Computed values

At the r²SCAN level, Ti2CoIr3 [Pmn21, #31] (remark: doubtful: it includes the strain energy of another functional's geometry) shows a mixing energy relative to TiIr2 and TiCo2 in the Pnma structure of 18.19 meV atom⁻¹.